formula, system, method, remark, result
low-cristobalite SiO2(101) carrying 4.9 single (Q³) SiOH groups per 100 Å², "reaction O-Si(SiCl3)Cl2* + H2O → O-SiCl2(OH)* + SiHCl3 (co-reactant's ligand exchange; following O-H* + Si2Cl6 → O-Si(SiCl3)Cl2* + HCl; the grafted Si is bonded to one O of the surface; SiCl3 = trichlorosilyl), 1.63 nm² cell", transition-state theory on HSE06-D3(BJ)//r2SCAN+rVV10 with a CCSD(T) cluster correction, r2SCAN+rVV10 missed its lab check on barriers; a higher saddle may lie on the way; other bonds change too, "log10 of the rate constant of crossing the barrier in s⁻¹ (from the adsorbed state, 300 °C) -4.6; log10 of the rate constant of crossing the barrier in s⁻¹ (from the adsorbed state, 400 °C) -2.1"
β-Si3N4(0001) with 6.0 NH2 and 6.0 NH per nm², "reaction N-H* + [Cu(iPr-amd)]2 → N-Cu2(iPr-amd)* + HiPr-amd (first ligand exchange; iPr-amd = N,N'-diisopropylacetamidinato), 1.50 nm² cell", transition-state theory on HSE06-D3(BJ)//r2SCAN+rVV10, r2SCAN+rVV10 missed its lab check on barriers; crowded by its periodic images; the products lie above the transition state, "log10 of the rate constant of crossing the barrier in s⁻¹ (from the adsorbed state, 100 °C) 2.6; log10 of the rate constant of crossing the barrier in s⁻¹ (from the adsorbed state, 200 °C) 4.8; log10 of the rate constant of crossing the barrier in s⁻¹ (from the adsorbed state, 300 °C) 6.2; log10 of the rate constant of crossing the barrier in s⁻¹ (from the adsorbed state, 400 °C) 7.1"
"α-Al2O3(0001), hydroxylated with 5.1 nm⁻² terminal OH and 5.1 nm⁻² bridging OH", "reaction O-H* + SiH(NMe2)3 → O-SiH(NMe2)2* + HNMe2 (first ligand exchange), 1.37 nm² cell", transition-state theory on r2SCAN+rVV10, this method missed its lab check on barriers; a lower path may exist, "log10 of the rate constant of crossing the barrier in s⁻¹ (from the adsorbed state, 100 °C) -0.2; log10 of the rate constant of crossing the barrier in s⁻¹ (from the adsorbed state, 200 °C) 2.5; log10 of the rate constant of crossing the barrier in s⁻¹ (from the adsorbed state, 300 °C) 4.2; log10 of the rate constant of crossing the barrier in s⁻¹ (from the adsorbed state, 400 °C) 5.5"
"Si(100)-(2×1), with one H on each dimer atom", "reaction Si-H* + In(acac)3 → Si-In(acac)2* + Hacac (ligand exchange on a hydrogen-ended surface), 1.18 nm² cell", transition-state theory on HSE06-D3(BJ)//r2SCAN+rVV10, not checked against measurements; crowded by its periodic images, "log10 of the rate constant of crossing the barrier in s⁻¹ (from the adsorbed state, 100 °C) -9.8; log10 of the rate constant of crossing the barrier in s⁻¹ (from the adsorbed state, 200 °C) -5.0; log10 of the rate constant of crossing the barrier in s⁻¹ (from the adsorbed state, 300 °C) -1.8; log10 of the rate constant of crossing the barrier in s⁻¹ (from the adsorbed state, 400 °C) 0.4"
H-covered Ge(001)-2×1, "reaction H* + H* → H2(g) (recombinative desorption) at neighbouring atoms of two dimers in one row (Ge-H and Si-H), 2.56 nm² cell", transition-state theory on RPBE//r2SCAN+rVV10, r2SCAN+rVV10 missed its lab check on barriers, log10 of the rate constant of crossing the barrier in s⁻¹ (300 °C) -1.3; log10 of the rate constant of crossing the barrier in s⁻¹ (400 °C) 0.9; log10 of the rate constant of crossing the barrier in s⁻¹ (500 °C) 2.6
clean InP(110), "etch step SF4(g) → 2 F (each on 1 In) + SF2 (on 1 P) (SF4 breaking its S-F bond), 1.47 nm² cell", transition-state theory on rev-vdW-DF2//r2SCAN+rVV10, not checked against measurements; the saddle may be that of another motion, "log10 of the rate constant of crossing the barrier in s⁻¹ (from the start of the path, 25 °C) 11.1; log10 of the rate constant of crossing the barrier in s⁻¹ (from the start of the path, 250 °C) 11.6; log10 of the rate constant of crossing the barrier in s⁻¹ (from the start of the path, 600 °C) 11.9"
otherwise clean 2×1-reconstructed Ge(001) under an in-plane strain of −3.0%, "reaction SiH2Cl* → SiH2* + Cl* (decomposition of an adsorbed fragment; the group's Cl moves to a surface Ge atom that is three or more bonds from its site, and its Si atom bonds to a surface Ge atom that is two bonds from its site) at the two atoms of one dimer (Ge-SiH2Cl and Ge-Cl), 2.41 nm² cell", transition-state theory on RPBE//r2SCAN+rVV10, "r2SCAN+rVV10 missed its lab check on barriers; a higher saddle may lie on the way; a state with two lone dangling bonds may have a lower, spin-polarized form; other bonds change too; the reference surface relaxed to a lower form", log10 of the rate constant of crossing the barrier in s⁻¹ (300 °C) 1.0; log10 of the rate constant of crossing the barrier in s⁻¹ (400 °C) 2.6; log10 of the rate constant of crossing the barrier in s⁻¹ (500 °C) 3.9
otherwise adsorbate-free GaAs(110) surface, "reaction AsH2C(CH3)3(g) + CH3* → AsHC(CH3)3* + CH4(g) (exchange with a surface group; the molecule's H atom bonds to the surface group's C atom, and the rest of the molecule stays on the surface) at a surface Ga atom, a neighbouring As bears H, 1.35 nm² cell", transition-state theory on ωB97M-V//r2SCAN+rVV10, not checked against measurements, "log10 of the rate constant of crossing the barrier in s⁻¹ (from the adsorbed state, 400 °C) 1.7; log10 of the rate constant of crossing the barrier in s⁻¹ (from the adsorbed state, 550 °C) 3.7; log10 of the rate constant of crossing the barrier in s⁻¹ (from the adsorbed state, 700 °C) 5.0"